Computed values

Compound  Symmetry  Functional  Result
orthorhombic BaCa2MnSe4 (barium calcium manganese selenide)  Cmcm  r2SCAN+rVV10  highest spin moment in any atom-centred sphere 4.13 μB
tetragonal Ta3Te2 (tantalum telluride)  I4/mmm  r2SCAN+rVV10  intraband plasma frequency 4.27 eV; rms band velocity at the Fermi level 5.98 ×10⁵ m/s; resistivity–mean free path product (ρλ) 17.0 ×10⁻¹⁶ Ω m²; ωp,min 1.76 eV; largest principal value of ωp 5.08 eV; ρλ along the most favorable axis 12.3 ×10⁻¹⁶ Ω m²
KBa3TaO6  R-3c  r2SCAN shifted to the HSE06 gap  refractive index n (λ → ∞) 1.93; ε∞ 3.73; n at 589 nm 1.97; Δn(λ → ∞) 0.018; optical birefringence at 589 nm 0.020; Vd 34
monoclinic C4H16N2O8S2Zn  C2/m  r2SCAN+rVV10  ∂Eg/∂p 76.3 meV/GPa; calculated V(dE_g/dV) -1.51 eV; calculated direct-gap volume deformation potential aV -1.66 eV; bulk modulus under hydrostatic loading 19.7 GPa
Cs2AgCuBr4Cl2  I4/mmm  r2SCAN+U+rVV10  average Bader volume of Cs 36.1 Å3; average Bader volume of Ag 17.3 Å3; average Bader volume of Cu 12.1 Å3; average Bader volume of Br 32.5 Å3; average Bader volume of Cl 30.1 Å3
hexagonal intermetallic BaPd2Al  P6_3/mmc  r2SCAN meta-GGA  Pd–Al nearest-neighbor distance 2.59 Å; Ba–Pd nearest-neighbor distance 3.37 Å
monoclinic intermetallic Sr2Ag4Zn  P2_1/m  r2SCAN meta-GGA  average QTAIM charge of Sr 1.38 e; average QTAIM charge of Ag -0.64 e; average QTAIM charge of Zn -0.21 e
MgAg2Cd  Fm-3m  r2SCAN meta-GGA  electronic density of states at the Fermi level N(EF) 0.26 per eV per atom